Calculated properties

crystal & symmetry & case & functional & remark & result \\
\hline
the gas-phase dissociation TiCp(NH2)3 → TiCp(NH2)2 + NH2 & - & - & B2GP-PLYP-D3(BJ)//ωB97X-D3(BJ) & not checked against measurements & BDE(0 K) 3.32 eV \\
the reaction CH3C(O)2CHC(CH2)O* → CH3C(O)2CHC(CH)O* + H* on Mo(110) & - & - & harmonic transition-state theory on optB88-vdW//rev-vdW-DF2 & the same calculation in rev-vdW-DF2 missed its lab check on barriers & base-10 logarithm of the forward reaction rate constant in s⁻¹ at 200 °C 6.0; base-10 logarithm of the forward reaction rate constant in s⁻¹ at 300 °C 7.3; base-10 logarithm of the forward reaction rate constant in s⁻¹ at 400 °C 8.1; log₁₀(k_−1/s⁻¹), reverse step, per site with θ = 1 for each reacting adsorbate, T = 300 °C 4.3 \\
ilmenite YScO$_3$ & - & R-3 symmetry, under stress-free conditions & HSE06 on r2SCAN+rVV10 geometries & not checked against measurements; the ilmenite-type cell's phonons weren't tested & calculated energy band gap 6.32 eV \\
underdense amorphous InGaZnO$_4$ of density 4.75 g/cm³ & - & O atom (bonded to 2 In, 1 Ga and 1 Zn; 3.13 Å from the defect) at an O vacancy (charge 0; the missing O was bonded to 3 In; nearest metals In at 1.7 Å, In at 1.9 Å, In at 2.0 Å, Zn at 3.1 Å and Zn at 3.4 Å) & LAK on r2SCAN geometries & such values missed their lab check; a learned potential made the glass; the sign means little, as η is near 1 & ¹⁷O quadrupole coupling C_Q (eQV_zz/h) 1.85 MHz \\
[Hf(HO$_2$)(O$_2$)(OH)$_3$(H$_2$O)]²⁻(aq) + H$_2$O$_2$(aq) ⇌ [Hf(HO$_2$)$_2$(O$_2$)(OH)$_2$]²⁻(aq) + 2 H$_2$O & - & ligand, in any protonation state: peroxide & PBE0-D3(BJ)/SMD//B3LYP-D4 with no outer waters & not checked against measurements, and ωB97M-V/SMD's mean absolute error on binding constants is 8.1 log units & common logarithm of the reaction equilibrium constant at 25 °C 4.0 \\
Ru in place of one N atom 4.8 Å below the N-terminated ε-TaN(10-11) surface & - & Ru shifts off the site during geometry optimization & r2SCAN+rVV10 on rescaled rev-vdW-DF2 geometries & the same calculation in rev-vdW-DF2 missed its lab check on pure metals & substitution energy (Ru taken from solid Ru, N returned to gaseous NH3 minus 3/2 H2) 7.17 eV \\
amorphous In-Ga-Zn oxide (In:Ga:Zn = 1:2:1) & - & O atom (neighbours Zn at 1.91 Å (which has 4 O), Zn at 1.92 Å (4 O), In at 2.19 Å (4 O), Zn at 2.25 Å (4 O); 2.25 Å from the defect) at an O vacancy holding one H (charge +1; as H on metal; the missing O was bonded to 1 In, 1 Ga and 1 Zn; nearest metals Ga at 1.8 Å, In at 2.1 Å, Zn at 2.5 Å, Ga at 2.8 Å and Zn at 3.4 Å) & r2SCAN ΔSCF & not checked against measurements; a learned potential made the glass; without the cell's charged background, about 0.2 eV higher per unit of positive charge & O 1s BE shift vs. mean O BE of the defect-free film -0.11 eV \\
amorphous In-Ga oxide (In:Ga = 1:5) & - & Ga atom (bonded to 5 O; 2.39 Å from the defect) at an O vacancy holding two H (charge +2; as one H on metal and a hydroxyl; the missing O was bonded to 1 In and 3 Ga; nearest metals Ga at 1.9 Å, Ga at 2.2 Å, Ga at 2.3 Å, In at 2.5 Å and Ga at 3.6 Å) & r2SCAN meta-GGA & such values missed their lab check; a learned potential made the glass & gallium-71 quadrupolar coupling C_Q -29.5 MHz; asymmetry η$_Q$ of the quadrupole coupling tensor 0.59 \\
wet-etch step in which HF in water breaks the Ge-Si bond of the SiGe cluster model GeH(GeH$_3$)$_2$-SiH$_3$ & - & 3 more waters included explicitly, 1 mol dm⁻³ etchant, proceeds directly with no adduct & PBE0-D3(BJ)/SMD//B3LYP-D4 & this method missed its lab check; the change with temperature is unreliable; ωB97M-V's barriers for Ge and SiGe are far above those from measured etch rates & log10 of the Eyring rate constant per bond (s⁻¹) at 80 °C and 1 M etchant -17.6 \\
BN & F-43m & Na on B's site & HSE06 hybrid DFT & this charge state isn't settled & nearest-neighbour distance d$_{NN}$ of Na (neighbour: N), charge -2 1.88 Å; Na displacement from the ideal lattice site, charge state -2 0.00 Å \\
layer of adsorbed CN on silicon-terminated TaSi$_2$ (10-12) & - & supercell area of 1.53 nm² & rev-vdW-DF2 & the surface itself rearranges & work function of the adsorbate-covered surface at 5.2 per nm² 6.19 eV; q$_{Bader}$ per adsorbate (average, 5.2 nm⁻²) -1.57 e \\
clean GaN(11-20) & - & reaction In(CH3)3(g) → In(CH3)2* + CH3* (dissociative adsorption; In(CH3)2 goes to the N atom and CH3 to the Ga atom) at two bonded surface atoms (bare Ga and bare N), 1.14 nm² cell & r2SCAN+rVV10 & - & length of the newly formed In-N bond in the product 2.16 Å; length of the newly formed C-Ga bond in the product 1.98 Å \\
3C-SiC & F-43m & W on C's site, charge +4, W relaxed off the site, like an interstitial beside a vacancy, no free-carrier scattering & r2SCAN + T-matrix and Boltzmann transport & this method missed its lab check on dopants that give free carriers; the defect's scattering is probably a little low; may not be converged in the phonon mesh & lattice contribution to the thermal conductivity at 300 K with 1 × 10¹⁷ defects per cm³ 498 W/m·K; k$_L$ (300 K, defect conc. 1e18 cm⁻³) 451 W/m·K; k$_L$ (300 K, defect conc. 1e19 cm⁻³) 289 W/m·K; κ$_{ph}$ (T = 300 K, N$_{def}$ = 1 × 10²⁰ cm⁻³) 104 W/m·K \\
amorphous HfO2 with 6.7 OH per nm² & - & reaction O-H* + HfCp(NMe2)3 → O-Hf(C5H5)(NMe2)2* + HNMe2 (HfCp(NMe2)3 = (cyclopentadienyl)tris(dimethylamido)hafnium) at a full inhibitor layer of butanethiol (bound by BuSH + OH* → C4H9S* + H2O; 3.3 per nm²), 1.19 nm² cell, gas at 10 Pa & transition-state theory on HSE06-D3(BJ)//r2SCAN+rVV10 & not checked against measurements; one patch of a glass that a learned potential made; with estimated vibrations & lg(k/s⁻¹) for the reaction starting from the adsorbed state, 250 °C -3.1 \\
aqueous Si-Ge scission with OH⁻ as the etching species (SiH$_2$(OH)-Ge(GeH$_3$)$_3$ cluster for SiGe) & - & 3 extra explicit H2O, [etchant] = 1 M, associative pathway & r2SCAN-D4/SMD//B3LYP-D4 & this method missed its lab check; ωB97M-V's barriers for Ge and SiGe are far above those from measured etch rates & Gibbs free energy barrier at 25 °C (largest rise from the reactants or any preceding minimum) 53.9 kJ mol⁻¹; log10 of the Eyring rate constant per bond (s⁻¹) at 25 °C and 1 M etchant 3.4 \\
O vacancy with 2 Al in place of Zr and Hf beside it near the interface of orthorhombic Hf0.5Zr0.5O2(100) on amorphous SiO2 & - & offset 0.7 Å from interface no. 1 toward the interior of the orthorhombic Hf$_{0.5}$Zr$_{0.5}$O$_2$ & r2SCAN meta-GGA & one site in one model; one charge is only metastable; includes a wider rearrangement of the stack; the same calculation in HSE06 missed its lab check & E$_t$ − E$_V$ (0/-2, o-Hf$_{0.5}$Zr$_{0.5}$O$_2$) 4.62 eV \\
gaseous dimethyl sulfide (Me2S) & - & C atom (bonded to 3 H and S; one of 2 alike), isolated molecular species & r2SCAN+rVV10 & - & C-H bond distance 1.09 Å; C-S bond distance 1.80 Å \\
gaseous MoO(CH3CH(CH3)O)Cl3 & - & - & ωB97X-D3(BJ) & - & dipole moment 4.71 D \\
pseudomorphic Ti on V(100) & - & - & r2SCAN+rVV10 & this method missed its lab check on wetting; the slab's magnetism may be an artefact & differential formation energy per atom of monolayer 1, unstrained bulk metal reference (wetting if negative) -0.48 eV; layer-resolved formation energy per atom, ML 2, relative to unstrained bulk metal 0.17 eV; difference in surface energy between the 1 ML-covered and clean substrate, film atoms referenced to the bulk metal -0.87 J/m2; first-layer binding energy per atom with respect to isolated gas-phase atoms (positive if bound) 5.35 eV; energy per atom for the first ML to go subsurface, under the outermost substrate layer 0.68 eV \\
the reaction Al(Me-amd)I2* → AlI2* + Me-amd* on Al/Ir-terminated IrAl(110) & - & Me-amd: N,N'-dimethylacetamidinate & r2SCAN+rVV10//rev-vdW-DF2 & the same calculation in rev-vdW-DF2 missed its lab check & E$_a$,app (from the gas-phase reactant) -2.57 eV \\
monoclinic ZrO2 & P21/c & C on O's site next to interstitial H, charge -1, at a 4-fold site of O, C1 symmetry, atom: the defect's H, with 1 C and 3 Zr as neighbours & r2SCAN meta-GGA & the structure may be metastable in r2SCAN & largest wavenumber from the one-atom partial Hessian (rest of the lattice frozen) 2869 1/cm; Einstein wavenumber along the intermediate principal axis (all other atoms fixed) 998 1/cm; single-atom vibrational frequency in the softest direction with all other atoms frozen 633 1/cm \\
alpha-cristobalite SiO$_2$ (101) surface, single silanol coverage 4.9 /nm² & - & reaction O-Ru(EtCp)* + H2O + H2O → O-Ru(OH)* + EtCpH + H2O (co-reactant's ligand exchange; following O-H* + Ru(EtCp)(dmpd) → O-Ru(EtCp)* + Hdmpd; the grafted Ru is bonded to one O and one OH of the surface; dmpd = 2,4-dimethylpentadienyl), 1.63 nm² supercell & ωB97M-V//r2SCAN+rVV10 & r2SCAN+rVV10 missed its lab check on barriers; a lower path may exist; a spin crossing wasn't calculated; other bonds change too & energetic span δE, max(E$_j$ − E$_i$) with state j after state i, desorption included 4.02 eV \\
amorphous Si3N4 with 4.3 NH2 and 4.3 NH per nm², carrying the product of N-H* + Mo(NtBu)2(NMe2)2 → N-Mo(NtBu)2(NMe2)* + HNMe2 & - & reaction Mo(NtBu)2(NMe2)* + H2 → MoH(NtBu)2* + HNMe2, surface cell area 2.33 nm² & r2SCAN+rVV10 & not checked against measurements; its edge-sharing tetrahedra may be unusually reactive; one patch of a glass that a learned potential made; the adsorbed and transition states count from slightly different forms of the surface; the reference surface relaxed to a lower form; the slab has a lower form & activation barrier relative to the adsorbed state 1.33 eV \\
the reaction acac* + N2H4* → Hacac* + NH2NH* on Ir(111) & - & Hacac: acetylacetone (enol), acac: acetylacetonate & rev-vdW-DF2 & this method missed its lab check & E$_a$ relative to separately adsorbed reactants 0.17 eV \\
bare (100) face of TiN & - & reaction [C2H5O]* + MoF6 → F* + [C2H5O]MoF5 at a full inhibitor layer of ethanol (bound by EtOH → C2H5O* + ½ H2; 6.7 per nm²), at a gas pressure of 10 Pa, in a 1.78 nm² simulation cell & transition-state theory on r2SCAN+rVV10 & not checked against measurements; each molecule is taken to wait as the bound ion; from a constrained structure, not a true saddle; other bonds change too; with estimated vibrations & log k$_b$ (base 10, backward reaction, s⁻¹) at 400 °C 5.7 \\
amorphous In-Ga-Zn oxide (In:Ga:Zn = 4:1:1) & - & O atom (bonded to 2 In and 2 Ga; 3.66 Å from the defect) at an O vacancy holding one H (charge +1; as H on metal; the missing O was bonded to 2 In, 1 Ga and 1 Zn; nearest metals Ga at 2.0 Å, Zn at 2.2 Å, In at 2.4 Å, In at 2.6 Å and In at 2.8 Å) & LAK on r2SCAN geometries & such values missed their lab check; a learned potential made the glass & ¹⁷O quadrupole coupling C_Q (eQV_zz/h) 2.55 MHz \\
gas-phase dissociation RhCp(C2Me2)(CO)⁺ → RhCp(C2Me2)⁺ + CO & - & C2Me2: 2-butyne & ωB97M-V//ωB97X-D3(BJ) & not checked against measurements & E$_{diss}$ at 0 K 1.40 eV \\
gas-phase reaction [InBr]2 → 2 InBr & - & - & a collision-limit estimate on r2SCAN-D4//PBE0-D3(BJ) & not checked against measurements & log10(k∞,max/s⁻¹) at 200 °C 6.9; log10(k∞,max/s⁻¹) at 300 °C 8.6; log10(k∞,max/s⁻¹) at 400 °C 9.8 \\
bare MnP-type PtSi(010) with an atomically flat surface & - & simulation cell covering 134 Å² of surface & LAK + Boltzmann transport & the same calculation in r2SCAN missed its lab check on pure metals & 1 - p (0 for a specular surface) 0.319; (ρ$_{film}$ − ρ$_0$)·t/2 for a thick film with two identical surfaces, averaged over current directions 9.13 μΩ cm nm; surface-scattering contribution to the resistivity–thickness product per surface, thick-film limit, current along [100] 11.54 μΩ cm nm; surface-scattering contribution to the resistivity–thickness product per surface, thick-film limit, current along [001] 6.72 μΩ cm nm; diffuse fraction (1 − p) for the unrelaxed atomic positions, 0 for mirror-like reflection 0.304; (ρ − ρ$_{bulk}$)·d per surface of a thick film in the fully diffuse limit 28.65 μΩ cm nm \\
the gas-phase dissociative ionization e⁻ + SiMeF → SiF⁺ + CH3 + 2 e⁻ & - & - & B2GP-PLYP-D3(BJ)//ωB97X-D3(BJ) & not checked against measurements & E$_{th}$ (thermochemical, 0 K) 10.46 eV \\
reaction Mo((CH3)3CN)2(N(CH3)2)(NH2)* → Mo((CH3)3CN)2(HN(CH3)2)(NH)* on Mo/N-terminated β-Mo2N(001) & - & - & rev-vdW-DF2 & this method puts whole depositions too far uphill & ΔE$_r$ (each adsorbed species calculated separately) 1.57 eV \\
(001)-stacked superlattice of perovskite-structured SrTiO$_3$ and LaAlO$_3$ & - & 2 and 2 cation planes in turn, stress-free, space group P4bm, pseudocubic axes a ≤ b, single domain at 0 K and fixed strain & r2SCAN+rVV10 with PBEsol's Born charges and ε∞ & this method missed its lab check; omits the quantum motion that keeps real SrTiO3 non-polar & mean static dielectric constant ε$_0$ 52.1; zero-frequency relative permittivity along the layer normal 30.4; static dielectric constant along a 63.0; static permittivity ε$_b$ 63.0; static permittivity ε$_c$ 30.4 \\